Formula, Symmetry, Functional, Result
In(TeO3)Br, P21/c, r²SCAN+rVV10, elastic tensor component C44 40.0 GPa; elastic tensor component C55 20.5 GPa; elastic tensor component C66 14.4 GPa; elastic tensor component C15 2.1 GPa; elastic tensor component C25 -2.9 GPa; elastic tensor component C35 -17.3 GPa
C20H14F4O4, P-1, r²SCAN+rVV10, elastic tensor component C44 21.3 GPa; elastic tensor component C55 7.9 GPa; elastic tensor component C66 2.0 GPa; elastic tensor component C14 -1.5 GPa; elastic tensor component C15 0.0 GPa; elastic tensor component C16 1.1 GPa
SrAu2, P6/mmm, r2SCAN, elastic tensor component C11 112 GPa; elastic tensor component C12 87.2 GPa; elastic tensor component C13 35.1 GPa; elastic tensor component C33 56.1 GPa; elastic tensor component C44 22.1 GPa
FeIr5, Cmmm, r2SCAN, elastic tensor component C44 231 GPa; elastic tensor component C55 230 GPa; elastic tensor component C66 232 GPa
Hf4PdAl, I422, r2SCAN, elastic tensor component C11 169 GPa; elastic tensor component C12 111 GPa; elastic tensor component C13 108 GPa; elastic tensor component C33 163 GPa; elastic tensor component C44 36.8 GPa; elastic tensor component C66 8.8 GPa
Ba4Ga2Al3, C2/m, r2SCAN, elastic tensor component C46 2.6 GPa
Ca2RhPdZn, Imm2, r2SCAN, elastic tensor component C44 21.9 GPa; elastic tensor component C55 44.4 GPa; elastic tensor component C66 28.4 GPa
Li3TaO4, P2/c, r2SCAN, elastic tensor component C44 62.2 GPa; elastic tensor component C55 55.6 GPa; elastic tensor component C66 65.2 GPa; elastic tensor component C15 27.9 GPa; elastic tensor component C25 -32.2 GPa; elastic tensor component C35 -16.4 GPa